Calculated properties

the barium titanium tin oxide Ba2TiSnO6 (P4/mmm, No. 123) was studied in PET-OMat-S (machine-learned potential), where its average volume per atom equals 14 Å³ per atom.
GeCl3F3Si (C2/m) (at 2 GPa) was studied in r²SCAN+D3(BJ), where its average volume per atom equals 20 Å³ per atom.
Within rVV10, the vanadium sulfide VS3 (P-1, No. 2) is found to have an average volume per atom of 18 Å³ per atom.
Within GGA-PBEsol, intermetallic Pt4Co2PdNi (Amm2, No. 38) is found to have an average volume per atom of 13 Å³ per atom.
the platinum indium tin oxide PtIn2SnO6 (R3, No. 146) was studied in MACE-MPA-0 (machine-learned potential), where its average volume per atom equals 13 Å³ per atom.
Within SevenNet-l3i5+D3(BJ) (machine-learned potential), ordered Hf0.75Zr0.25S2 (R-3m, No. 166) (ε_[1-100] = +3.6%, uniaxial) is found to have an average volume per atom of 23 Å³ per atom.
Within r2SCAN meta-GGA, the iron cobalt nickel boride FeCoNi2B4 (Pm, No. 6) (ε_[100] = +1.5%, uniaxial) is found to have an average volume per atom of 8 Å³ per atom.
Within r²SCAN+rVV10, Ti4SnS6Se4 (P3m1, No. 156) (P = 0.5 GPa) is found to have an average volume per atom of 21 Å³ per atom.
Within rev-vdW-DF2, elemental nitrogen (P6_3/mmc, No. 194) (P = 1.5 GPa) is found to have an average volume per atom of 17 Å³ per atom.
Within GGA-PBEsol, the barium gallium tin oxide BaGa2SnO6 (P4/mmm, No. 123) is found to have an average volume per atom of 12 Å³ per atom.
ordered Cd0.75Hg0.25S0.75Se0.25 (Amm2, No. 38) was studied in Stillinger-Weber (force field), where its average volume per atom equals 26 Å³ per atom.
Within PET-MAD-S 1.6 (machine-learned potential), ZrSeS (P-4m2, No. 115) (ε_[100] = +0.5%, uniaxial) is found to have an average volume per atom of 25 Å³ per atom.
Within HSE06 hybrid DFT, CdBeSeTe (R3m, No. 160) is found to have an average volume per atom of 26 Å³ per atom.
Within GGA-PBEsol, the sodium indium gallium iodide NaIn2GaI4 (P2/m, No. 10) is found to have an average volume per atom of 36 Å³ per atom.
hexasodium disilicate (C2/m, No. 12) was studied in r2SCAN meta-GGA, where its average volume per atom equals 14 Å³ per atom.
intermetallic Sr5Ag (P4/mmm, No. 123) ((100) in-plane biaxial strain of +2%) was studied in HISS, where its average volume per atom equals 50 Å³ per atom.